1. reaction RuO(cymene)* → RuO* + cymene* on Ru(10-11), cymene: p-cymene: RPBE//rev-vdW-DF2 (remark: an adsorbate's ring lies on the surface, and has nearly left its metal; the barrier may be far too high, as the path may not begin at the reactant's lowest pose) activation energy from the adsorbed reactant 0.74 eV
2. cyclo[CCH2CH2CHCHCH2CH2CH]* + * → cyclo[CCH2CH2CHCHCH2CHCH]* + H* over Rh(100): r²SCAN+rVV10//rev-vdW-DF2 (remark: the same calculation in rev-vdW-DF2 missed its lab check) activation energy from the adsorbed reactant 0.03 eV